Calculated properties

## Al4GaB7P12 (space group P3m1), well-separated dopants
PET-MAD-S 1.6 (machine-learned potential) results
defect pairing energy (negative when pairing is favourable): -0.594 eV

## Ga11GeSe6S6 (space group P31m), close pair
r2SCAN+rVV10 results
remark: doubtful: the reference from which the result counts may be unsound
defect pairing energy (negative when pairing is favourable): -1.045 eV

## CdAg5Al10 (space group Cm), dopants close together
LDA results
remark: doubtful: it includes the strain energy of another functional's geometry
defect pairing energy (negative when pairing is favourable): -0.184 eV

## Ru5PdGa5Pb (space group P1), well-separated dopants
OFR2 results
remark: doubtful: it includes the strain energy of another functional's geometry
defect pairing energy (negative when pairing is favourable): -0.067 eV

## Li3Tl12S2F13 (space group P1), dopants close together
HSE06 results
remark: doubtful: it includes the strain energy of another functional's geometry
defect pairing energy (negative when pairing is favourable): -3.916 eV

## Ge3Bi10Se2Te21 (space group P3), dopants close together
LDA results
remark: doubtful: it includes the strain energy of another functional's geometry
defect pairing energy (negative when pairing is favourable): -0.523 eV

## AlZn7S5Te3 (space group P1), well-separated dopants
AM05 results
remark: doubtful: it includes the strain energy of another functional's geometry
defect pairing energy (negative when pairing is favourable): -0.073 eV

## Mg7PTe8 (space group P1), middle pair
HSE06 results
remark: doubtful: a label or description may not fit the structure that was computed
defect pairing energy (negative when pairing is favourable): -0.856 eV